a photodiode's simulation (drift-diffusion, with HSE06's gap and carriers and r2SCAN's spectrum) gives chalcopyrite MgSiAs2 (I-42d) a η × f_3dB of 0.00 GHz and a QE (λ = 850 nm) of 0.00 %.
a photodiode's simulation (drift-diffusion, with HSE06's gap and AMSET on r2SCAN's bands) predicts that Cs3Rh2Cl9 (P6_3/mmc) has a η × f_3dB of 0.00 GHz and a QE (λ = 430 nm) of 0.00 %.
a photodiode's simulation (drift-diffusion, with HSE06's gap and AMSET on r2SCAN's bands) gives Bi2MoO6 (Pca21) a η × f_3dB of 0.00 GHz and a QE (λ = 430 nm) of 0.00 %.